{"compound": "Pnma GdAlO3(100) on Fm-3m CsF(110)", "method": "r²SCAN+rVV10 with HSE06 band edges", "remark": "4f levels left out", "barrier height for holes going from GdAlO₃ to CsF [eV]": 1.48, "barrier height for electrons going from CsF to GdAlO₃ [eV]": 0.98}
{"compound": "I4₁/a SrWO₄(001)/Pnma GeSe(001) heterojunction", "method": "r²SCAN+rVV10 with HSE06 band edges", "barrier height for holes going from SrWO₄ to GeSe [eV]": -3.25, "barrier height for electrons going from GeSe to SrWO₄ [eV]": 1.37}
{"compound": "I4̄2d CdGeAs₂(110)/P4̄m2 AlInAs₂(112) [zincblende (110)] heterojunction, coincidence cell 3", "method": "r²SCAN+rVV10 with HSE06 band edges", "remark": "not checked against measurements", "barrier height for holes going from CdGeAs₂ to AlInAs₂ [eV]": 0.25, "barrier height for electrons going from AlInAs₂ to CdGeAs₂ [eV]": -0.70}
{"compound": "Pnma Sr₂Si(010)/Pnma SnSe(100)", "method": "r²SCAN+rVV10", "work of interfacial separation [J m-2]": 1.11, "minimum interfacial distance [Å]": 2.62, "interfacial dipole energy [eV]": -1.16}
{"compound": "WTeSe/MoTe₂ van der Waals heterostructure", "method": "HSE06 with r²SCAN's spin-orbit shift", "calculated bandgap of MoTe₂ [eV]": 1.367, "calculated bandgap of WTeSe [eV]": 1.493}
{"compound": "NbNi on amorphous HfSiO4", "method": "r2SCAN", "remark": "a learned potential made the glass", "work function Φ of the detached electrode [eV]": 4.013, "ideal work of separation with unrelaxed surfaces [J m-2]": 1.608}
{"compound": "P3̄m1 SiTe₂(0001)/C2/m TaAs₂(201̄)", "method": "r²SCAN+rVV10", "work of interfacial separation [J m-2]": 0.74, "minimum interfacial distance [Å]": 2.70, "ΔΦ (SiTe₂ relative to TaAs₂) [eV]": -0.08}
{"compound": "largely disordered Al₃Zr–HfO₂ interface, with 2 O/nm² at the interface", "method": "r2SCAN", "remark": "a learned potential made the glass", "work function Φ of the detached electrode [eV]": 4.268, "ideal work of separation with unrelaxed surfaces [J m-2]": 2.429}
{"compound": "interface between LaPd₅ and α-Ga₂O₃(0001)", "method": "r2SCAN", "interfacial energy [J m-2]": -0.54}
{"compound": "Ag(001)/Ta₂O₅(110) (B-type pentoxide structure) interface", "method": "r²SCAN+rVV10 with HSE06 band edges", "Schottky barrier height for electrons [eV]": 1.83}
{"compound": "I4/mmm TiAl₃(001)/P4₂/mnm MnO₂(100)", "method": "r²SCAN+rVV10", "remark": "this method failed a lab check: work of separation", "work of interfacial separation [J m-2]": 3.51}
{"compound": "R3̄m Ba₂NF(101̄1)/R3̄m BaGeF₆(011̄2)", "method": "r²SCAN+rVV10", "work of interfacial separation [J m-2]": 0.64, "minimum interfacial distance [Å]": 2.46, "interfacial dipole energy [eV]": -1.28}
{"compound": "Ru2B3 on α-Ga2O3(0001)", "method": "r²SCAN with HSE06 band edges", "remark": "this method failed its lab check", "Schottky barrier height for electrons [eV]": 1.04, "Schottky barrier height for holes [eV]": 3.58}
{"compound": "F4̄3m SiGe(110)/R3̄m RbDyS₂(112̄0) heterojunction", "method": "r²SCAN+rVV10 with HSE06 band edges", "remark": "4f levels left out", "barrier height for holes going from SiGe to RbDyS₂ [eV]": 2.24, "barrier height for electrons going from RbDyS₂ to SiGe [eV]": 0.11}
{"compound": "Pm3̄m ScAl₃(100)/Pnma PtSi(011)", "method": "r²SCAN+rVV10", "work of interfacial separation [J m-2]": 2.44, "minimum interfacial distance [Å]": 2.48, "ΔΦ (ScAl₃ relative to PtSi) [eV]": -1.24}
{"compound": "C2/m AlNbO₄(001)/P6₃/mmc LaSeF(101̄0) heterojunction", "method": "r²SCAN+rVV10 with HSE06 band edges", "barrier height for holes going from AlNbO₄ to LaSeF [eV]": -3.04, "barrier height for electrons going from LaSeF to AlNbO₄ [eV]": -0.37}
{"compound": "interface between ScNi₂ and In₂AsP(001)", "method": "r2SCAN", "interfacial energy [J m-2]": -0.17}
{"compound": "1L-MoTe₂ with a GaO₁.₂₉N₀.₁₄ overlayer", "method": "r²SCAN with hybrid band edges", "remark": "a learned potential made the glass; this method failed its lab check", "conduction band offset (GaO1.29N0.14 relative to MoTe2) [eV]": -0.488, "valence band offset (hole barrier) [eV]": 3.404}
{"compound": "P3̄m1 HfSe₂(0001)/P4₁2₁2 SiO₂(101)", "method": "r²SCAN+rVV10", "minimum interfacial distance [Å]": 1.97, "interfacial dipole energy [eV]": -1.62}
{"compound": "ZrSSe/MoTe₂ van der Waals heterostructure", "method": "HSE06 with r²SCAN's spin-orbit shift", "remark": "unreliable, as it has next to no gap", "calculated bandgap of MoTe₂ [eV]": 1.367, "calculated bandgap of ZrSSe [eV]": 1.376}
{"compound": "Pbcn Rh2O3(100) on Cmc21 Zn2PN3(100)", "method": "r²SCAN+rVV10 with HSE06 band edges", "barrier height for holes going from Rh₂O₃ to Zn₂PN₃ [eV]": 0.74, "barrier height for electrons going from Zn₂PN₃ to Rh₂O₃ [eV]": -0.91}
{"compound": "Ta on AlGaSb2(110)", "method": "r2SCAN", "interfacial energy [J m-2]": 0.81}
{"compound": "BiITe on GaS", "method": "r²SCAN+rVV10", "Eb [meV/Å²]": 11.69, "interlayer spacing [Å]": 3.607, "interface dipole potential step [eV]": 0.028}
{"compound": "Im-3m Fe(110) on Pbcm PbO(100)", "method": "r²SCAN+rVV10", "minimum interfacial distance [Å]": 2.74, "interfacial dipole energy [eV]": 1.72}
{"compound": "interface between Rh₂Ge and AlP(001)", "method": "r²SCAN with HSE06 band edges", "remark": "this method failed a lab check: a barrier's change between two contacts on one III–V crystal; this method failed a lab check: a barrier's change between two nitrides or other such compounds on Si or Ge", "Schottky barrier height for electrons [eV]": 0.83, "Schottky barrier height for holes [eV]": 1.43}
{"compound": "interface between ScAg₄ and 6H-SiC(0001̄)", "method": "r²SCAN with HSE06 band edges", "remark": "this method failed its lab check", "Schottky barrier height for electrons [eV]": 0.98, "Schottky barrier height for holes [eV]": 1.93}
{"compound": "F4̄3m AlSb(111)B/P6₃/mmc WS₂(0001) heterojunction", "method": "r²SCAN+rVV10 with HSE06 band edges", "barrier height for holes going from AlSb to WS₂ [eV]": 1.07, "barrier height for electrons going from WS₂ to AlSb [eV]": 1.12}
{"compound": "P4₁32 Nb₃Al₂C(110)/I4/mmm TiAl₃(101)", "method": "r²SCAN+rVV10", "work of interfacial separation [J m-2]": 3.45, "minimum interfacial distance [Å]": 2.00, "ΔΦ (Nb₃Al₂C relative to TiAl₃) [eV]": -0.19}
{"compound": "Sb in the Mo matrix (T = 400 K)", "method": "r2SCAN", "free energy of solute segregation to grain boundaries [eV]": -1.124, "GB segregation energy at the energetically preferred site [eV]": -1.368, "solute misfit volume [Å³]": 3.773}
{"compound": "I4̄2d CuPN₂(110)/Fm3̄m LiI(110) heterojunction", "method": "r²SCAN+rVV10 with HSE06 band edges", "barrier height for holes going from CuPN₂ to LiI [eV]": 0.13, "barrier height for electrons going from LiI to CuPN₂ [eV]": -1.55}
{"compound": "P6̄m2 GaSe(0001)/P3̄m1 ZrSe₂(0001) heterojunction", "method": "r²SCAN+rVV10 with HSE06 band edges", "barrier height for holes going from GaSe to ZrSe₂ [eV]": 0.37, "barrier height for electrons going from ZrSe₂ to GaSe [eV]": 1.30}
{"compound": "interface between TaMoN and Ge(001)", "method": "r2SCAN", "interfacial energy [J m-2]": 0.76}